DFT results

S3 Se1 Zn4 (P3m1, #156), +1% (0001) biaxial strain by DFT-PBE => perpendicular strain ε_⊥ along the (0001) normal -0.582 %
N6 Sc5 Y1 (P3̄m1, #164), -2.4% (0001) biaxial strain by DFT-PBEsol => perpendicular strain ε_⊥ along the (0001) normal 1.135 %
S4 Sn1 V1 (P3m1, #156), -0.75% (0001) biaxial strain by PBE+D3(BJ) => perpendicular strain ε_⊥ along the (0001) normal 0.480 %
In2 Ni1 O6 Sn1 (P6̄m2, #187), +3.6% (0001) biaxial strain by DFT-PBEsol => perpendicular strain ε_⊥ along the (0001) normal -3.241 %
sodium indate (NaInO₂) (R3̄m, #166), +0.8% (0001) biaxial strain by DFT-PBE => perpendicular strain ε_⊥ along the (0001) normal -0.452 %
Mo1 N2 Nb1 (P3̄m1, #164), -1.5% (0001) biaxial strain by DFT-PBEsol => perpendicular strain ε_⊥ along the (0001) normal 1.099 %
Cr1 Nb1 S4 (P6̄m2, #187), +2.4% (0001) biaxial strain by rVV10 (remark: doubtful) => perpendicular strain ε_⊥ along the (0001) normal -1.121 %
Hf1 S4 Sn1 (P3̄m1, #164), +1.6% (0001) biaxial strain by PBE+D3(BJ) => perpendicular strain ε_⊥ along the (0001) normal -0.910 %
Cr7 W6 (R3̄m, #166), +0.75% (0001) biaxial strain by DFT-PBE => perpendicular strain ε_⊥ along the (0001) normal -0.582 %
Li3N (P6/mmm), -1% biaxial strain in the (0001) plane by DFT-PBE => perpendicular strain ε_⊥ along the (0001) normal 0.101 %
As1 In3 N1 P1 (P3m1, #156), +1.5% (0001) biaxial strain by DFT-PBE => perpendicular strain ε_⊥ along the (0001) normal -0.940 %
Ge2 Sb1 Sc1 Se5 (P3m1, #156), -1.5% (0001) biaxial strain by rev-vdW-DF2 => perpendicular strain ε_⊥ along the (0001) normal 1.127 %
Cd5 Se1 Te4 (R3m, #160), -0.8% (0001) biaxial strain by DFT-PBEsol => perpendicular strain ε_⊥ along the (0001) normal 0.692 %
hafnium ditelluride (HfTe₂) (P3̄m1, #164), +1% (0001) biaxial strain by PBE+D3(BJ) => perpendicular strain ε_⊥ along the (0001) normal -0.423 %
Nb7Co6 (R-3m), -1.5% biaxial strain in the (0001) plane by DFT-PBE => perpendicular strain ε_⊥ along the (0001) normal 1.278 %
Au3 Cu1 Sn4 (P3̄m1, #164), +1% (0001) biaxial strain by DFT-PBE => perpendicular strain ε_⊥ along the (0001) normal -0.595 %
C3 Si2 Ta1 (P3m1, #156), -0.5% (0001) biaxial strain by DFT-PBEsol => perpendicular strain ε_⊥ along the (0001) normal 0.231 %
Mg4 S5 Se3 Zn4 (R3m, #160), -1% (0001) biaxial strain by DFT-PBEsol => perpendicular strain ε_⊥ along the (0001) normal 0.726 %
Al2 N5 Sc3 (R3̄m, #166), -3% (0001) biaxial strain by DFT-PBE => perpendicular strain ε_⊥ along the (0001) normal 1.054 %
hexagonal gadolinia, +1% (0001) biaxial strain by DFT-PBEsol => perpendicular strain ε_⊥ along the (0001) normal -1.176 %
C3 Ge2 Si3 Sn2 (P3m1, #156), +1% (0001) biaxial strain by rev-vdW-DF2 => perpendicular strain ε_⊥ along the (0001) normal -0.311 %
In4P2AsSb (R3m), +1.6% biaxial strain in the (0001) plane by DFT-PBE => perpendicular strain ε_⊥ along the (0001) normal -0.879 %
TaNbC2 (R-3m), -1.5% biaxial strain in the (0001) plane by DFT-PBE => perpendicular strain ε_⊥ along the (0001) normal 1.061 %
Cd2 Se1 Te1 (R3m, #160), -1% (0001) biaxial strain by DFT-PBE => perpendicular strain ε_⊥ along the (0001) normal 0.793 %
Pt3 S1 Se5 (P3m1, #156), +2% (0001) biaxial strain by PBE+D3(BJ) => perpendicular strain ε_⊥ along the (0001) normal -2.700 %
Ge2SbGaTe5 (P3m1), +1.2% biaxial strain in the (0001) plane by rev-vdW-DF2 => perpendicular strain ε_⊥ along the (0001) normal -1.428 %
Cd3 Se2 Te1 (P3m1, #156), +1% (0001) biaxial strain by DFT-r2SCAN => perpendicular strain ε_⊥ along the (0001) normal -0.854 %
Ir3 La1 Si2 (P6/mmm, #191), -2% (0001) biaxial strain by DFT-PBE => perpendicular strain ε_⊥ along the (0001) normal 1.464 %
C1 N1 Zr2 (R3̄m, #166), +2% (0001) biaxial strain by DFT-r2SCAN => perpendicular strain ε_⊥ along the (0001) normal -1.148 %
mu-Mo₆Co₇, -0.8% (0001) biaxial strain by DFT-PBEsol => perpendicular strain ε_⊥ along the (0001) normal 0.507 %
Ge1 Ni4 Si3 (R3, #146), +3% (0001) biaxial strain by DFT-PBEsol => perpendicular strain ε_⊥ along the (0001) normal -3.309 %
zirconium ditelluride (ZrTe₂) (P3̄m1, #164), +1.5% (0001) biaxial strain by PBE+D3(BJ) => perpendicular strain ε_⊥ along the (0001) normal -0.692 %